Simulation summary

We ran r2SCAN on a (100) slab of SnNi3Pt4 in I4/mmm (d_slab = 3.9 Å) (remark: doubtful) and found that its specific surface energy is 1.89 J m⁻². We ran HSE06 on the (110) surface of ScZrZn2 in Fm-3m (9.3 Å film) (remark: doubtful: it includes the strain energy of another functional's geometry) and found that its specific surface energy is 1.61 J m⁻². When the (11-20) surface of RaWF6 in R-3m (11.4 Å film) is calculated with r2SCAN+SOC, the specific surface energy is 0.23 J m⁻². When a (110) slab of AgIrZrSc in F-43m (d_slab = 4.7 Å) is calculated with HSE06 (remark: doubtful: it includes the strain energy of another functional's geometry), the specific surface energy is 1.29 J m⁻². When the (100) surface of NbMo2Al8 in C2/m (13.6 Å film) is calculated with PBEsol, the specific surface energy is 2.23 J m⁻². We ran MACE-MPA-0 (machine-learned potential) on the (100) surface of Zr2VSi2 in P4/mbm (6.6 Å film) and found that its specific surface energy is 2.35 J m⁻². We ran MACE-MPA-0+D3(BJ) (machine-learned potential) on a (001) slab of Y3NdS6 in P21/m (d_slab = 10.6 Å) and found that its specific surface energy is 1.13 J m⁻². When the (100) surface of Rh3Cu in I4/mmm (3.7 Å film) is calculated with r2SCAN, the specific surface energy is 2.33 J m⁻². When a (11-20) slab of Ge5S2Se2Te in R3m (d_slab = 3.9 Å) is calculated with PBEsol, the specific surface energy is 0.25 J m⁻². We ran PBEsol on the (11-20) surface of TiSi2C3 in P3m1 (7.8 Å film) and found that its specific surface energy is 2.38 J m⁻². We ran r2SCAN-L on a (10-10) slab of AlAg5 in P-62m (d_slab = 8.6 Å) (remark: doubtful: it includes the strain energy of another functional's geometry) and found that its specific surface energy is 0.97 J m⁻². When a (010) slab of NiFe4Mn in Amm2 (d_slab = 4.2 Å) is calculated with MEAM (force field), the specific surface energy is 2.23 J m⁻². When a (100) slab of NiNbSi in P4/nmm (d_slab = 7.1 Å) is calculated with LDA (remark: doubtful: it includes the strain energy of another functional's geometry), the specific surface energy is 3.08 J m⁻². When the (10-10) surface of MnCuGa in P-62m (20.1 Å film) is calculated with vdW-DF-cx (remark: doubtful: it includes the strain energy of another functional's geometry), the specific surface energy is 1.96 J m⁻². When a (110) slab of MnP-type PdSi in Pnma (d_slab = 7.3 Å) is calculated with r2SCAN+SOC (remark: doubtful: it includes the strain energy of another functional's geometry), the specific surface energy is 1.41 J m⁻². We ran PBEsol on a (110) slab of Sn4CuNiCa2 in Amm2 (d_slab = 7.8 Å) and found that its specific surface energy is 0.85 J m⁻².